amorphous In-Ga-Zn oxide (In:Ga:Zn = 5:1:6), O atom (bonded to 1 Ga and 3 Zn; 2.93 Å from the defect) at an O vacancy (charge +2; the missing O was bonded to 1 In, 1 Ga and 2 Zn; nearest metals Zn at 1.9 Å, Zn at 2.2 Å, Ga at 2.4 Å, In at 2.6 Å and Zn at 3.1 Å) / r2SCAN (remark: not checked against measurements; a learned potential made the glass; without the cell's charged background, about 0.2 eV higher per unit of positive charge; with the core hole its sign may differ) / initial-state contribution to the O 1s binding energy shift from the average over O atoms in the defect-free film 0.42 eV / ΔE_B(O 1s, initial state) with respect to the same site in the defect-free cell -0.16 eV